[r2SCAN] proustite (silver thioarsenite): calculated density = 5.41 g cm⁻³, energy relative to competing phases = -6 meV per atom, cohesive energy per atom = 3.07 eV atom⁻¹; vs measured: density 5.57 g/cm³ (proustite, 298 K)